Simulation summary

orthorhombic RbFeS2 (rubidium iron sulfide) [Immm], magnesium at the iron position (MgFe), site fraction 1/8 by HSE06 hybrid DFT => calculated widest gap in the density of states around E_F 1.560 eV, calculated ε(lowest unoccupied) − ε(highest occupied) 0.375 eV, total spin moment m_s of the cell 4 μ_B, largest atomic spin magnetic moment 3.700 μ_B
monoclinic ordered In0.375Ga0.125Al0.5As [Cm], lead at the indium position (PbIn) (site 3 of 3), site fraction 1/6 by HSE06 hybrid DFT => calculated widest gap in the density of states around E_F 0.475 eV, calculated ε(lowest unoccupied) − ε(highest occupied) 0.000 eV